With r2SCAN shifted to the HSE06 gap, we obtain for NaCrNpO6 in No. 15 a refractive index n (λ → ∞) of 2.22, an ε_inf of 4.95, an optical constant n at 589 nm of 2.38, a double refraction at long wavelengths of 0.451, an optical birefringence at 589 nm of 0.586 and an E_onset (direct absorption, α = 1/μm) of 2.39 eV.
In the lab, Ta2O5 (phase not stated) shows a refractive index of 2.24 (single crystal, at 514.5 nm) and an electronic permittivity of 4.84 (refractive index squared). With r2SCAN shifted to the HSE06 gap, we obtain for B-Ta2O5 a refractive index n (λ → ∞) of 2.18, an ε_inf of 4.75, an optical constant n at 589 nm of 2.24, a double refraction at long wavelengths of 0.132, an optical birefringence at 589 nm of 0.152 and a constringence of 28.
With r2SCAN shifted to the HSE06 gap, we obtain for La3NiSiS7 in No. 1 a refractive index n (λ → ∞) of 2.40, an ε_inf of 5.78, an optical constant n at 589 nm of 2.60, a double refraction at long wavelengths of 0.031, an optical birefringence at 589 nm of 0.165 and an E_onset (direct absorption, α = 1/μm) of 2.23 eV.
Calculations on RhSb2 in No. 14 with r2SCAN shifted to the HSE06 gap + SOC yield a refractive index n (λ → ∞) of 5.30, an ε_inf of 28.1, an optical constant n at 589 nm of 5.07, a double refraction at long wavelengths of 0.208, an optical birefringence at 589 nm of 0.485 and an E_onset (direct absorption, α = 1/μm) of 0.65 eV.